Computed values

formula  space group  method  remark  result
ThZnAsN  R-3m  DFT (r2SCAN)  -  energy of formation -1.32 eV per atom
NdTeF  P4/nmm  r²SCAN+rVV10  4f moments left out  net moment 0.00 μB per atom